{"compound": "amorphous GeSe", "system": "reaction Ge-Se + CH3OH → Ge-OCH3 + H-Se of one molecule with one Ge-Se bond, at one 2.41 Å bond picked for a low transition state and for a low product, with the attacked Ge bonded to 1 Se and 3 Ge, and the leaving Se to 2 Ge at an angle of 113° to the bond, at the transition state", "method": "r2SCAN+rVV10", "remark": "a learned potential made the glass; the attacked bond doesn't fully break", "Bader charge of the attacked Ge [e]": 0.74, "Bader charge of the leaving Se [e]": -0.42, "Bader charge of the molecule's O [e]": -1.16, "Bader charge of the transferred H [e]": 0.19}
{"compound": "GeSe2 (amorphous)", "system": "reaction Ge-Se + NH3 → Ge-NH2 + H-Se of one molecule with one Ge-Se bond, at one 2.4 Å bond picked for a low product, with the attacked Ge bonded to 4 Se, and the leaving Se to 1 Se and 1 Ge at an angle of 108° to the bond, at the transition state", "method": "r2SCAN+rVV10", "remark": "a learned potential made the glass; the highest of 2 saddles; a higher saddle may lie on the way", "Bader charge of the attacked Ge [e]": 1.16, "Bader charge of the leaving Se [e]": -0.32, "Bader charge of the molecule's N [e]": -1.30, "Bader charge of the transferred H [e]": 0.47}